Formula	Space group	System	Theory	Result
Y2AsTe	R-3m, #166	-	r²SCAN	ab-plane ρ × λ 17.22 10⁻¹⁶ Ω m²; ρλ along the c-axis 33.76 10⁻¹⁶ Ω m²
NbS	P-6m2	-	PBEsol	ab-plane ρ × λ 9.359 10⁻¹⁶ Ω m²; ρλ along the c-axis 6.020 10⁻¹⁶ Ω m²
La2CoCuC	P4/mmm	-	PBEsol	ab-plane ρ × λ 19.24 10⁻¹⁶ Ω m²; ρλ along the c-axis 12.16 10⁻¹⁶ Ω m²; Hill-averaged Poisson ratio 0.316; longitudinal sound velocity vl (polycrystalline) 4.650 km/s; polycrystalline shear wave velocity 2.414 km/s; elastic Debye temperature θD 298.3 K
TaMoCN	R3m, #160	-	r²SCAN	ab-plane ρ × λ 7.344 10⁻¹⁶ Ω m²; ρλ along the c-axis 39.12 10⁻¹⁶ Ω m²
SrNiSn2Ge	I4mm	-	PBEsol	ab-plane ρ × λ 20.63 10⁻¹⁶ Ω m²; ρλ along the c-axis 21.78 10⁻¹⁶ Ω m²; Hill-averaged Poisson ratio 0.286; longitudinal sound velocity vl (polycrystalline) 4.159 km/s; polycrystalline shear wave velocity 2.277 km/s; elastic Debye temperature θD 269.4 K
Sr2LaCu	P4mm, #99	fixed Ca2LaCu cell	r²SCAN	ab-plane ρ × λ 17.68 10⁻¹⁶ Ω m²; ρλ along the c-axis 21.38 10⁻¹⁶ Ω m²
AlPtNiZn	I-4m2, #119	-	r²SCAN	ab-plane ρ × λ 15.16 10⁻¹⁶ Ω m²; ρλ along the c-axis 6.529 10⁻¹⁶ Ω m²
ZrAuIn	P6_3/mmc, #194	-	PBEsol	ab-plane ρ × λ 20.25 10⁻¹⁶ Ω m²; ρλ along the c-axis 24.14 10⁻¹⁶ Ω m²; Hill-averaged Poisson ratio 0.369; longitudinal sound velocity vl (polycrystalline) 3.937 km/s; polycrystalline shear wave velocity 1.795 km/s; elastic Debye temperature θD 222.1 K